| crystal | system | method | remark | result |
|---|---|---|---|---|
| bare TiN(100) | reaction MoO2(acac)2 → C10H13MoO6* + H* (by C-H scission, on the surface's metal atoms; MoO2(acac)2 = bis(acetylacetonato)dioxomolybdenum) at a full inhibitor layer of aniline (bound by aniline → C6H6N* + ½ H2; 4.5 per nm²), 1.78 nm² cell, gas at 10 Pa | transition-state theory on r²SCAN+rVV10 | not checked against measurements; from a constrained structure, not a true saddle; its electronic state is in doubt; the final products' energy is unknown; with estimated vibrations | log10 of the net rate per site in s⁻¹, ignoring competing reactions (150 °C) -39.0; log10 of the net rate per site in s⁻¹, ignoring competing reactions (250 °C) -32.6; log10 of the net rate per site in s⁻¹, ignoring competing reactions (350 °C) -28.3 |
| amorphous HfO2 with 6.7 F per nm² | reaction F* + HfCl4 → Cl* + HfFCl3 at a full inhibitor layer of aniline (bound by aniline → aniline*; 3.3 per nm²), 1.19 nm² cell, gas at 10 Pa | transition-state theory on HSE06-D3(BJ)//r²SCAN+rVV10 | not checked against measurements; from a constrained structure, not a true saddle; one patch of a glass that a learned potential made; the slab has a lower form; the top may be a constrained point on the way into the layer; with estimated vibrations | log10 of the net rate per site in s⁻¹, ignoring competing reactions (150 °C) 0.4; log10 of the net rate per site in s⁻¹, ignoring competing reactions (250 °C) 0.1; log10 of the net rate per site in s⁻¹, ignoring competing reactions (350 °C) 0.0 |
| Ru (0001), bare | reaction Ta(NtBu)(NMe2)3 → Ta(NtBu)(NMe2)2* + NMe2* (Ta(NtBu)(NMe2)3 = (tert-butylimido)tris(dimethylamido)tantalum) at a full inhibitor layer of butanethiol (bound by BuSH → C4H9S* + ½ H2; 5.7 per nm²), less one molecule per cell,, 1.57 nm² slab cell, gas phase at 10 Pa | transition-state theory on rev-vdW-DF2//r²SCAN+rVV10 | not checked against measurements; a structure isn't fully relaxed; from a constrained structure, not a true saddle; the final products' energy is unknown; with estimated vibrations | log10 of the net rate per site in s⁻¹, ignoring competing reactions (150 °C) -66.6; log10 of the net rate per site in s⁻¹, ignoring competing reactions (250 °C) -55.2; log10 of the net rate per site in s⁻¹, ignoring competing reactions (350 °C) -47.4 |
| Cu (111), bare | reaction [C4H9S]* + TiBr4 → Br* + [C4H9S]TiBr3 at a full inhibitor layer of butanethiol (bound by BuSH → C4H9S* + ½ H2; 6.1 per nm²), less one molecule per cell,, 1.48 nm² slab cell, gas phase at 10 Pa | transition-state theory on r²SCAN+rVV10 | not checked against measurements; from a constrained structure, not a true saddle; the top may be a constrained point on the way into the layer; with estimated vibrations | log10 of the net rate per site in s⁻¹, ignoring competing reactions (250 °C) -3.6; log10 of the net rate per site in s⁻¹, ignoring competing reactions (400 °C) -2.3; log10 of the net rate per site in s⁻¹, ignoring competing reactions (550 °C) -1.7 |
| amorphous Al2O3 with 7.2 OH/nm² | reaction Si3H8 → SiH(SiH3)2* + H* (with one of the surface's OH pulled off it and onto the Si in the product's settled form, so that the unit has no bond to the surface), 1.11 nm² slab cell, gas phase at 10 Pa | transition-state theory on rev-vdW-DF2//r²SCAN+rVV10 | this method missed its lab check on sticking probabilities; a higher saddle may lie on the way; a product has no bond to the surface, and might desorb; includes a surface proton's move; one patch of a glass that a learned potential made; the product can fall back, so it assumes a further step that takes 1 s; the slab has a lower form; with estimated vibrations | log10 of the net rate per site in s⁻¹, ignoring competing reactions (150 °C) -13.2; log10 of the net rate per site in s⁻¹, ignoring competing reactions (250 °C) -13.5; log10 of the net rate per site in s⁻¹, ignoring competing reactions (350 °C) -13.7; log10 of the net rate per site in s⁻¹, ignoring competing reactions (450 °C) -13.9 |
| β-Si3N4(0001) with 6.0 OH and 6.0 NH per nm², carrying the product of Ru(chd)(CO)3 → Ru(chd)(CO)2* + CO | reaction Ru(chd)(CO)2* + H2 → RuH(CO)2(chd·H)* (and then RuC8H10O2 leaves to the gas), 1.50 nm² slab cell, gas phase at 10 Pa | transition-state theory on r²SCAN+rVV10 | not checked against measurements; a higher saddle may lie on the way; a lower path may exist; an unconfirmed saddle; an upper limit; the adsorbed and transition states count from slightly different forms of the surface; the reference surface relaxed to a lower form; the saddle may be that of another motion; the slab has a lower form; with estimated vibrations | log10 of the net rate per site in s⁻¹, ignoring competing reactions (150 °C) -8.9; log10 of the net rate per site in s⁻¹, ignoring competing reactions (250 °C) -6.6; log10 of the net rate per site in s⁻¹, ignoring competing reactions (350 °C) -5.0; log10 of the net rate per site in s⁻¹, ignoring competing reactions (450 °C) -3.9 |
| methylated a-SiO2 (SiOCH model) with 2.8 Si-CH3 and 1.4 OH per nm² | reaction C4H7O2* + H2 → nPrCOOH + H* at a full inhibitor layer of butanoic acid (bound by nPrCOOH + OH* → C4H7O2* + H2O; 0.7 per nm²), 1.45 nm² slab cell, gas phase at 10 Pa | transition-state theory on optB88-vdW//r²SCAN+rVV10 | r2SCAN+rVV10 missed its lab check on layers' densities and losses; one patch of a glass that a learned potential made; the slab may have a lower form | log10 of the net rate per site in s⁻¹, ignoring competing reactions (150 °C) -15.7; log10 of the net rate per site in s⁻¹, ignoring competing reactions (250 °C) -12.3; log10 of the net rate per site in s⁻¹, ignoring competing reactions (350 °C) -10.0; log10 of the net rate per site in s⁻¹, ignoring competing reactions (450 °C) -8.3 |
| Cu2O(100) with 5.6 bridging OH per nm² (a model of copper's native oxide), carrying the product of O-H* + Ru(dmpd)2 → O-Ru(dmpd)* + Hdmpd | reaction Ru(dmpd)* + H2 → RuH* + Hdmpd, 1.43 nm² slab cell, gas phase at 10 Pa | transition-state theory on HSE06-D3(BJ)//r²SCAN+rVV10 | not checked against measurements; a bond of the adsorbed molecule is much longer than in the gas; a spin crossing wasn't calculated; the precursor's own reaction is doubtful; the product can fall back, so it assumes a further step that takes 1 s; the reference surface relaxed to a lower form | log10 of the net rate per site in s⁻¹, ignoring competing reactions (150 °C) -9.6; log10 of the net rate per site in s⁻¹, ignoring competing reactions (250 °C) -9.7; log10 of the net rate per site in s⁻¹, ignoring competing reactions (350 °C) -8.4; log10 of the net rate per site in s⁻¹, ignoring competing reactions (450 °C) -5.9 |